Computed values

DFT-HSE06 predicts that oxygen vacancy near the SiO$_{2}$/Si(111) interface (interface 1, depth 2.4 Å into a-SiO$_{2}$, 2 silicon neighbors) (remark: one site in one model) has a net spin moment (charge state 0) of 0.00 μB and a shortest distance across the vacancy, Si-Si (charge state 0) of 2.42 Å.
r2SCAN on r2SCAN+rVV10 geometries predicts that a C atom (in C8H26N4Zr; bonded to 3 H and N; one of 8 alike) of reacted Zr(NMe2)4 (turned into C8H26N4Zr (with H2 from the slab, on O)) on hydroxylated monoclinic HfO2(001), with 7.6 bridging OH per nm² (coverage 0.95 per nm²) (remark: other products may be lower) has a Bader charge of C (ground state) of 0.34 e, a Bader charge of C (with the core hole, counting its charge) of -0.79 e, an adsorbate's gain of Bader electrons with the core hole (which overstates the charge transfer) of 0.12 and a range of the initial-state C 1s shifts over the like atoms (highest less lowest) of 0.41 eV.
DD-PBE0 gives hydrogen interstitial (H_i) in amorphous In-Sb oxide with In:Sb = 5:1 (remark: a learned potential made the glass; not checked against measurements; some of its traps are shallow in r2SCAN, and may ionise in a larger cell) a standard deviation over sites of the energy as a hydroxyl beside two trapped electrons less that as a hydride (charge -1) of 0.32 eV.
PW6B95-D3(BJ)//ωB97X-D3(BJ) gives gas-phase abstraction from Si(OCH$_{3}$)$_{4}$ by atomic chlorine to form Si(OCH$_{2}$)(OCH$_{3}$)$_{3}$ and HCl a reaction enthalpy at 298 K of -28.4 kJ/mol.
r2SCAN ΔSCF on r2SCAN+rVV10 geometries predicts that a C atom (bonded to 3 H and O; C-O 1.47 Å; one of 2 alike) of intact adsorbed SiPh(OMe)3 on amorphous Al2O3 with 7.2 OH per nm² (coverage 0.45 per nm²) (remark: its lab check passed, but had no case like this; one small patch, and a learned potential made the glass; the surface is metastable, as it has a lower form) has a core-level C 1s binding energy (from the vacuum level of the adsorbate-free surface, calibrated to one measured line) of 292.10 eV.
PBE0-D3(BJ)//ωB97X-D3(BJ) gives a gas-phase ligand-exchange intermediate (reactants Sn(C$_{2}$H$_{5}$)Cl + Zn(C$_{2}$H$_{5}$)$_{2}$, products Sn(C$_{2}$H$_{5}$)$_{2}$ + Zn(C$_{2}$H$_{5}$)Cl) (off-pathway species, S = 0, with both reactant-side and product-side bonds) (remark: not checked against measurements) an enthalpy at 298 K relative to the separated reactants of -62.7 kJ/mol.
HSE06 on r2SCAN geometries gives an O atom (bonded to 1 In and 2 Ga; 3.49 Å from the defect) at interstitial H (charge +1; as a hydroxyl; nearest metals Ga at 2.3 Å, Ga at 2.4 Å, Ga at 2.7 Å, Ga at 2.8 Å and In at 2.9 Å) in amorphous oxide of In and Ga in the atomic ratio 1:1 (remark: such values missed their lab check; a learned potential made the glass) a quadrupole coupling C_Q of ¹⁷O of 6.25 MHz.
r2SCAN on r2SCAN+rVV10 geometries predicts that a surface Ge atom (bonded to H and 2 Ge, and to F of the adsorbate; level with the adsorbate-free surface's top heavy atom) beside reacted NF3 (split into F2N (on Ge) and F (on Ge)) on H-covered Ge(100)-p(2×1) with all dimers doubly occupied (one H per dimer Ge) (at a coverage of 0.78/nm²) (remark: other products may be lower) has a Bader charge of Ge (ground state) of 0.93 e and a Bader charge of Ge (with the core hole, counting its charge) of 0.80 e.
PBEsol on r2SCAN geometries gives an additional iridium atom in the amorphous ZrSiO$_{4}$ matrix (charge +3, Fermi level at the gap centre, ⟨lowest-energy site⟩ averaged over the simulation cells) (remark: not checked against measurements; a learned potential made the glass) a solution energy (against bulk Ir) of 4.22 eV and a solution energy (against a free Ir atom) of -4.15 eV.
DFT-HSE06 predicts that a substitutional aluminum impurity next to a substitutional tellurium impurity in silicon-I (total spin moment of 0 μB in the +1 charge state and 1 μB in the 0 charge state) (remark: depends on the cell's size; such energies were too low in their lab check) has a vertical photoionization energy (electron release from charge 0) of 0.10 eV, a vertical emission energy if radiative (hole capture at charge 0) of 1.04 eV and a vertical photoionization energy (hole release from charge +1) of 1.09 eV.
rev-vdW-DF2 gives CH$_{2}$CCH* on Ni/Si-terminated NiSi(111) precovered with 13.0 O*/nm² (1.16 nm² surface supercell) (remark: the surface itself rearranges; the layer rearranges into a lower form than its reference; an adsorbed state may be short-lived; the layer has a lower arrangement that the search missed; may include a further rebuilding of the surface) a shortest bond from adsorbate C to surface Si of 1.86 Å, a shortest bond from adsorbate C to surface Ni of 2.09 Å and a longest C-C bond length within the adsorbate of 1.50 Å.
RPBE//rev-vdW-DF2 predicts that Al(CH$_{3}$)$_{2}$Cl* → Al(CH$_{3}$)Cl* + CH$_{3}$* on Br-precovered, Al-terminated Al$_{3}$Ta(110) (7.2 Br/nm²) (1.4 nm² surface supercell) (remark: the barrier may be far too high, as the path may not begin at the reactant's lowest pose; the surface itself rearranges; counts from the reactant's rearranged layer; the top may be too high, as its layer is in a higher form than the reactant's; may include a further rebuilding of the surface; it binds differently on the clean surface; the clean surface's value is doubtful) has an energy of the transition state less that on the clean surface, both relative to the gas of 1.97 eV.
DFT-r2SCAN gives a missing As atom with added F near the Al$_{2}$O$_{3}$-on-As-terminated-GaAs(001) interface (depth 0.7 Å in the GaAs, upper As-terminated (001) face against Al$_{2}$O$_{3}$, interface 1) (remark: one site in one model; a metastable level in HSE06; its depth differs with its charge; the same calculation in HSE06 missed its lab check) a transition level above valence band of GaAs (+2/+1) of 0.31 eV.
binary-encounter-Bethe (BEB) theory on G0W0 levels//ωB97X-D3(BJ) predicts that gaseous InCl2(iPr-amd) (name: dichloro(N,N'-diisopropylacetamidinato)indium) (remark: not checked against measurements) has a total electron-impact ionization cross section at 70 eV of 37.1 Å², a total electron-impact ionization cross section at 100 eV of 36.1 Å², a total electron-impact ionization cross section at 200 eV of 28.8 Å², a total electron-impact ionization cross section at 500 eV of 17.0 Å² and a total electron-impact ionization cross section at 1000 eV of 10.3 Å².
LAK ΔSCF on r2SCAN geometries gives an O atom (bonded to 3 Zr at 2.00 to 2.25 Å; 1.9 Å from the defect's centre; 5.3 Å into the amorphous ZrO2 from the electrode's outer plane) at an O vacancy (4.1 Å into the amorphous ZrO2 from the electrode's outer plane) in a stack of TiN(001)/a-ZrO$_{2}$/TiN(001) (+5.2 O/nm²) (remark: atoms' shifts narrowly missed their lab check; one small model of the interface; includes a wider rearrangement of the stack; atoms move off their sites; a lower structure may be missing) a core-level O 1s binding-energy shift (relative to the same atom without the defect) of 0.41 eV.
LAK on r2SCAN geometries gives an In atom (bonded to 6 O; 3.53 Å from the defect) at an O vacancy (charge +2; the missing O was bonded to 2 In and 1 Ga; nearest metals In at 2.0 Å, Ga at 2.1 Å, Ga at 2.5 Å, In at 2.7 Å and Ga at 3.3 Å) in amorphous InGaZnO4 (cooled at 3 K/ps) (remark: such values missed their lab check, which had only other elements; a learned potential made the glass) a quadrupole coupling C_Q of ¹¹⁵In of -111 MHz.
DFT-r2SCAN predicts that an aluminum-on-hafnium substitution next to a silicon-on-hafnium substitution in HZO (HfZrO$_{4}$) (Pc) (ordered alloy, lowest-energy configuration for each charge state) (remark: not checked against measurements) has a lowest principal value of the elastic dipole (positive if it expands the crystal) (charge -1, Fermi level at the valence band top) of -11.9 eV, a middle principal value of the elastic dipole (positive if it expands the crystal) (charge -1, Fermi level at the valence band top) of 6.0 eV and a highest principal value of the elastic dipole (positive if it expands the crystal) (charge -1, Fermi level at the valence band top) of 12.0 eV.
ωB97M-V/C-PCM//B3LYP-D4 with no outer waters and a literature proton hydration energy predicts that the aqueous equilibrium [Ca(SO4)(H2O)7] ⇌ [Ca(SO4)(OH)(H2O)5]⁻ + H2O + H⁺ (ligand, in any protonation state: sulfate) (remark: the same calculation in ωB97M-V/SMD missed its lab check) has a pKa at 25 °C of 14.5.
HSE06 ΔSCF on r2SCAN+rVV10 geometries predicts that a Si atom (bonded to 3 C and Cl) of intact adsorbed SiMe3Cl on clean β-Si$_{3}$N$_{4}$(10-10) slab (at a coverage of 0.76/nm²) (remark: its lab check passed, but had no case like this; at best metastable, as a reacted form is lower) has a core-level Si 2p3/2 binding energy (from the vacuum level of the adsorbate-free surface, calibrated to one measured line) of 107.85 eV and a core-level Si 2p3/2 binding-energy shift (relative to the substrate's own line) of 0.41 eV.
harmonic transition-state theory on rev-vdW-DF2 gives the reaction Ir(C2H4)2(Cp)* → Ir(C2H4)2* + (Cp)* on Ir(211) precovered with 1.6 (Cp) per nm² (1.82 nm² cell) (remark: this method missed its lab check on clean surfaces' barriers; the barrier may be too high, as the path starts above the reactants' lowest state; the saddle has no imaginary mode on a rigid slab; may be too fast, as any rise to the separated fragments isn't counted) a log10 of the reaction probability per collision from the gas (300 °C, if the layer doesn't block it) of 0.0.
r2SCAN+rVV10 predicts that the etch step F2(g) → F (on 1 In and 1 O) + F (on 2 In), with the surface's In-O parted (F2 breaking its F-F bond) on bare bixbyite In2O3(111) (1.78 nm² cell) (remark: charges from the smooth valence density) has a total Bader charge of the atoms that came from the gas (with the products adsorbed) of -1.07 e.
LAK on r2SCAN geometries gives Ga-doped wurtzite CdS (P6₃mc) with 6.25% of the Cd sites replaced by Ga (1.2×10²¹ cm⁻³) (non-SOC calculation, ordered array of charge-neutral dopants, undoped r2SCAN+rVV10 cell parameters) (remark: the same calculation in HSE06 missed its lab check) a rise of the absorption edge (undoped host with as many electrons in rigid bands) of 1.521 eV, an optical effective mass (undoped host with as many electrons in rigid bands) of 0.508 m_e and a unscreened plasma energy (undoped host with as many electrons in rigid bands) of 1.84 eV.
DFT-r2SCAN gives tin substituting for aluminum at the coincidence interface between Al-terminated θ-CuAl$_{2}$(001) and TiN(001) (1 solute per 0.72 nm², 1:4 surface unit cell match, twist angle 0°, TiN strain 0.3% and 0.3%) (remark: this method missed its lab check; an idealized interface, with no sites tried inside the TiN) a Rice-Wang change in the work of separation per solute atom (negative if embrittling) (solute on the TiN fracture surface) of 0.41 eV and a change in the work of separation per area (solute on the TiN fracture surface) of 0.09 J/m².
B3LYP-D4/C-PCM gives the aqueous cleavage of the Si-O bond of Si(OH)3-OSi(OH)3 (a cluster model of SiO2) by HF (no further explicit waters, etchant at 1 mol/L, associative path) (remark: this method missed its lab check) a Gibbs energy rise at 25 °C (between the two points that set ωB97M-V's barrier) of 96.6 kJ/mol.
PBEsol on r2SCAN geometries gives Be on Ta's site in amorphous TaB2 (mean over sites) (remark: not checked against measurements; a learned potential made the glass) a substitution energy (against bulk Be and bulk Ta) of 1.99 eV.
HSE06 on r2SCAN geometries gives an H atom (neighbours Ga at 1.62 Å (which has 3 O), In at 2.11 Å (5 O), In at 2.44 Å (5 O); nearest O at 2.58 and 2.73 Å) at an O vacancy holding one H (charge +1; as H on metal; the missing O was bonded to 2 In and 1 Ga; nearest metals Ga at 1.7 Å, In at 2.1 Å, In at 2.3 Å, Ga at 3.4 Å and Ga at 3.5 Å) in amorphous oxide of In and Ga in the atomic ratio 1:2 (remark: such values missed their lab check, which had only other elements; a learned potential made the glass) a quadrupole coupling C_Q of ²H of 0.077 MHz and a field-gradient asymmetry η of 0.31.
LAK on r2SCAN geometries predicts that a Ga atom (bonded to 4 O; 3.06 Å from the defect) at interstitial H (charge -1; as H on metal; nearest metals Zn at 1.6 Å, Ga at 1.7 Å, Ga at 3.0 Å, Ga at 3.1 Å and Ga at 3.6 Å) in amorphous oxide of Ga and Zn in the atomic ratio 5:1 (remark: such values missed their lab check; a learned potential made the glass; usually not the lowest form at this charge; the sign means little, as η is near 1) has a quadrupole coupling C_Q of ⁷¹Ga of 13.6 MHz.
ωB97M-V/C-PCM//B3LYP-D4 predicts that the H$_{3}$O⁺-promoted hydrolysis of the Si–N bond of the Si3N4 model cluster Si(OH)$_{3}$-NHSi(NH$_{2}$)$_{3}$ in water (3 extra explicit H2O, [etchant] = 1 M, associative pathway) (remark: this method missed its lab check) has a Gibbs energy of the product complex relative to the separated reactants (25 °C) of -62.9 kJ/mol.
optB88-vdW on rev-vdW-DF2 geometries gives an ordered monolayer of the thiol C11H24OS (R-SH → RS* + ½ H2, R = 11-hydroxyundecyl) on clean RuAl(110) (2-molecule cell, 3.19 molecules/nm²) (remark: not checked against measurements; r2SCAN+rVV10's magnetism here may be an artefact; noisy by about 0.05 eV) a work function of the uncoated surface of 4.92 eV.
transition-state theory on PBEsol gives an isolated Bi adatom on Hf(0001) (remark: the same calculation in r2SCAN+rVV10 missed its lab check on barriers; only a scale, as the barrier is under 3 kT) a rate per path of hopping in the easiest direction (100 °C) of 4.9e+10 s⁻¹, a rate per path of hopping in the easiest direction (250 °C) of 1.2e+11 s⁻¹ and a rate per path of hopping in the easiest direction (400 °C) of 1.9e+11 s⁻¹.
DFT-r2SCAN gives a gallium-on-magnesium substitution next to a vacancy on the magnesium sublattice in B1 magnesium oxide (net charge -1 e) a Bader charge of Mg (one atom 4.3 Å from the defect's centre) of 1.67 e, a Bader charge of Mg (mean over 2 atoms 4.5 Å from the defect's centre) of 1.67 e and a Bader charge of Mg (mean over 2 atoms 5.3 Å from the defect's centre) of 1.67 e.
PW6B95-D3(BJ)//ωB97X-D3(BJ) gives the gas-phase ligand exchange Cu(dmap)2 + BCl3 → Cu(dmap)Cl + BCl2OCH(CH2N(CH3)2)(CH3) (dmap: 1-dimethylamino-2-propoxide) (remark: not checked against measurements) a reaction enthalpy at 298 K of -132.0 kJ/mol.